{"formula": "SiC", "sg": "F-43m", "case": "B on C's site at the Si core of the 90° Shockley partial, Burgers vector 1/6⟨112⟩, line along ⟨110⟩, glide plane (111), core structure: glide set, with the double-period reconstruction, one defect per 12.3 Å of line", "xc": "HSE06 on r2SCAN geometries", "remark": "the same calculation in r2SCAN missed its lab check in Si", "segregation energy from the bulk (charge state -1) to the dislocation core (charge state +1), Fermi level at mid-gap, sign chosen so that positive means attraction [eV]": 1.78, "segregation energy to the dislocation for charge state +1, sign chosen so that positive means attraction [eV]": 3.21, "segregation energy to the dislocation for charge state -1, sign chosen so that positive means attraction [eV]": 1.05}
{"formula": "GaAs", "sg": "F-43m, cubic", "case": "substitutional Ni on the Ga site at the As-core 90° Shockley partial, Burgers vector 1/6⟨112⟩, line along ⟨110⟩, glide plane (111), core structure: glide set, with the double-period reconstruction, one defect per 16.0 Å of line", "xc": "dielectric-dependent r2SCAN hybrid on r2SCAN geometries", "remark": "the same calculation in r2SCAN missed its lab check in Si; includes the potential of a charged line, which depends on the cell", "segregation energy from the bulk (charge state -1) to the dislocation core (charge state -2), Fermi level at mid-gap, sign chosen so that positive means attraction [eV]": 0.80}
{"formula": "InP", "sg": "F-43m, cubic", "case": "As substituting for In at the In core of a 30° Shockley partial, Burgers vector 1/6⟨112⟩, line along ⟨110⟩, glide plane (111), core structure: glide set, with its core atoms paired along the line, one defect per 16.7 Å of line", "xc": "HSE06 on r2SCAN geometries", "remark": "the same calculation in r2SCAN missed its lab check in Si", "segregation energy to the dislocation for charge state 0, sign chosen so that positive means attraction [eV]": 1.18}
{"formula": "Si", "sg": "Fd-3m, cubic", "case": "Ru interstitial at the interstitial-type Frank partial dislocation, Burgers vector 1/3⟨111⟩, line along ⟨110⟩, fault plane (111), core structure: 5/7 ring, with every atom fourfold, one defect per 15.4 Å of line", "xc": "HSE06 on r2SCAN geometries", "remark": "the same calculation in r2SCAN missed its lab check", "segregation energy to the dislocation for charge state 0, sign chosen so that positive means attraction [eV]": 1.14}
{"formula": "AlN", "sg": "P63mc, hexagonal", "case": "H_i at the ⟨c⟩ screw threading dislocation core, b = [0001], u = [0001], lowest-energy core of those found, linear defect density 1/(10.0 Å)", "xc": "r²SCAN", "remark": "this method missed its lab check in Si", "binding energy to the dislocation (positive = attractive) at a Fermi level 1.18 eV above the VBM [eV]": 2.38, "binding energy to the dislocation (positive = attractive) at a Fermi level 3.33 eV above the VBM [eV]": 2.49}